[LDA] CdNi5 (space group P-62m): average DOS within approximately ±0.2 eV of the Fermi level = 1.521 states/eV per atom, spin polarization around the Fermi energy = -67.25 %, maximum site-projected spin moment = 0.515 Bohr magnetons, magneto-crystalline anisotropy energy per atom (positive values indicate an easy axis) = 0.002 meV per atom, uniaxial magnetocrystalline anisotropy constant Ku (positive for easy axis) = 0.023 MJ/m³, M_orb for the most magnetic atomic species = 0.041 Bohr magnetons